Calculated properties

compound & symmetry & case & theory & remark & ionisation energy [eV] \\
\hline
potassium silver vanadium oxide KAg$_2$VO$_4$ & I$\bar{4}$2m & (100) face, thickness t = 14.5 Å & hybrid DFT (HSE06) & - & 6.15 \\
PtSe2 & R-3m & sheet, 2 layers & HSE06+D3 & - & 5.71 \\
pyrite-type iron ditelluride(001) slab & Pa$\bar{3}$ & thickness t = 9.3 Å & DFT (PBEsol) & - & 4.60 \\
CuHgSI & Pna21 & (010) surface, 4.2 Å film & HISS & - & 6.58 \\
TlSrO$_2$Br(010) slab & P2$_1$/m & thickness t = 8.7 Å & DFT (r2SCAN) & - & 5.79 \\
InSiO$_3$(11$\bar{2}$0) slab & P$\bar{3}$1m & thickness t = 7.1 Å & DFT (PBEsol) & - & 7.05 \\
radium cadmium phosphide RaCd$_2$P$_2$ & P$\bar{3}$m1 & (11$\bar{2}$0) face, thickness t = 4.4 Å & DFT (r2SCAN) & - & 3.87 \\
Sr2Zn3O5 & - & (010) film, about 8 Å thick (on the ordered crystal's own axes) & DFT (LDA) & - & 4.76 \\
RbLiCl2 & P4/nmm & (100) surface, 7.1 Å film & v2-sregTM & - & 6.42 \\
indium(II) sulfide & - & substitutional Sn on the In site (SnIn) in a sheet, 1-in-18 replacement & hybrid DFT (HSE06) & - & 4.67 \\
Si$_2$CSn(100) slab & Fmm2 & thickness t = 5.5 Å & hybrid DFT (HSE06) & - & 5.08 \\
YHBrI & P6$_3$mc & two-dimensional (2D) nanosheet, 4-layer stack & DFT (LDA) & doubtful & 5.61 \\